First-principles data

Q: What does r2SCAN meta-GGA give for Sc7O3N4 (R3m)?
A: The ΔH_f is -2.4 eV/atom.

Task: estimate the r2SCAN meta-GGA result for ZnSiP2 (P-4m2).
Answer: ΔH_f -0.4 eV/atom
In experiments on ZnSiP2 (I-42d), the formation enthalpy is -123.9 kJ/mol.

Task: estimate the r2SCAN meta-GGA result for SbB4As3O16 (I-4).
Answer: ΔH_f -1.8 eV/atom

Q: What does r²SCANh give for Ca3Mg3In3Si3SbAs2 (P31m)?
A: The ΔH_f is -0.6 eV/atom.

Task: estimate the r2SCAN meta-GGA result for K24Ir8O33 (Amm2).
Answer: ΔH_f -1.4 eV/atom

Task: estimate the r²SCAN+rVV10 result for InIr3Te2S3 (P212121).
Answer: ΔH_f -0.4 eV/atom

Task: estimate the r2SCAN meta-GGA result for Lu3Ta12NbO36 (Pm).
Answer: ΔH_f -3.2 eV/atom

Q: What does r2SCAN meta-GGA give for Li2BaSrSb2 (P-3m1)?
A: The ΔH_f is -1.1 eV/atom.

Task: estimate the r2SCAN meta-GGA result for CuAu3Be4 (R3).
Answer: ΔH_f -0.1 eV/atom

Q: What does r2SCAN meta-GGA give for ZrMoN2 (Pnma)?
A: The ΔH_f is -1.3 eV/atom.

Q: What does r²SCAN+rVV10 give for Mg2Be6PoTe7 (P-4m2)?
A: The ΔH_f is -0.5 eV/atom.

Q: What does r²SCAN+rVV10 give for Ag2Mg7SnTe10 (P2)?
A: The ΔH_f is -0.7 eV/atom.

Task: estimate the HSE06 hybrid DFT result for Li4ZnWO6 (C2/m).
Answer: ΔH_f -2.1 eV/atom

Q: What does r2SCAN meta-GGA give for Sc6Ti3C7 (P-31m)?
A: The ΔH_f is -0.7 eV/atom.

Q: What does r2SCAN meta-GGA give for Ca3Zn3Al10Te20 (P1)?
A: The ΔH_f is -0.7 eV/atom.

Q: What does r2SCAN meta-GGA give for Nb11RuSi24 (C222)?
A: The ΔH_f is -0.4 eV/atom.